Computed values

[HSE06] Mg4 Se5 Zn1 (R3m): theoretical minimum direct band gap = 3.01 eV, bandgap calculated with spin–orbit coupling (SOC) = 2.87 eV
[r²SCAN] Ba6 H1 O1 Rb2 Sb5(001) surface (I4/mcm): VBM depth below vacuum = 2.00 eV
[r2SCAN+rVV10] In1 S3 Sc1 (I41/amd): E_f = -1.46 eV/atom
[r²SCAN] Ge5 La3 (Fdd2): rigidity modulus = 40 GPa, Young's modulus E = 101 GPa
[r2SCAN+rVV10] Zn3BeS4 (I-42m): E_f = -1.03 eV/atom
[r²SCAN] Ge5 Ni6 Y3 (Immm): bulk modulus B = 128 GPa
[r2SCAN+U+rVV10] I3 Li1 Mn1 (R-3): maximum local magnetic moment = 4.62 μ_B, saturation magnetization = 0.00 T, E(lowest non-FM order) − E(FM) = -2 meV per magnetic atom
[r²SCAN] full-Heusler Rh2MnGe: bulk modulus B = 208 GPa
[r²SCAN] In1 Nb6 Ta1 (Pm-3): mean energy for a set of vacant lattice sites = 3.33 eV
[r²SCAN] Al1 Ca1 La1 O4 (I4mm): E_f(V_O) at the surface = 5.46 eV
[r2SCAN, against HSE06's band edges] zinc-blende GeSi (F-43m), substitutional Pd on the Si site: acceptor transition level relative to the valence band maximum = 0.86 eV, ionization energy of the deepest defect level, measured from the nearer band edge = 0.24 eV
[r²SCAN] Rh2 Sr1 Ta1 (P4/mmm): magnetic moment = 0.00 Bohr magnetons per atom
[the study of adsorption in HSE06+D4 (starting from r2SCAN's structures)] Ag1 Ba1 Tb1 Te3(010) surface (Cmcm), slab: large: E_ads of CO (HSE06+D4) = -0.37 eV
[r²SCAN] S1 Se1 Zn2 (P-4m2): theoretical minimum direct band gap = 2.16 eV
[r2SCAN+rVV10] AgCuZnSnTe4 (I-4), (110) surface: surface formation energy = 0.49 J/m2
[r²SCAN] VRh2Be (Fm-3m): magnetic moment = 0.23 Bohr magnetons per atom